DFT results

tetragonal Ti-Ru-Fe compound Ti₄RuFe₃ (I4/mmm) (biaxial ε∥ = -2.25%, (001) plane) was studied in DFT-PBEsol, where its volume equals 12 Å³/atom.
Within r²SCAN+D3(BJ), tetragonal La₂Na₂SbCl₅ (I4/mmm) (0.5 GPa) is found to have a volume of 33 Å³/atom.
Within MACE-MPA-0 (machine-learned potential), monoclinic Ba₂Sc₂O₅ (barium scandium oxide) (C2/m) is found to have a volume of 17 Å³/atom.
orthorhombic Ca-La-In-Sn compound CaLaInSn (Amm2) was studied in DFT-HSE06, where its volume equals 32 Å³/atom.
Within PET-OMat-S (machine-learned potential), cubic Sc-Co-Cu-Sn compound ScCoCuSn (F4̄3m) is found to have a volume of 16 Å³/atom.
orthorhombic Ti-Ni-Cu-Al compound TiNiCu₄Al₂ (Pmmm) (biaxial ε∥ = +2%, (010) plane) was studied in DFT-HSE06, where its volume equals 13 Å³/atom.
SnSi4 (Imm2) was studied in DFT-PBEsol, where its volume equals 23 Å³/atom.
Within MACE-MPA-0 (machine-learned potential), CaAgTe2 (P4/mmm) is found to have a volume of 30 Å³/atom.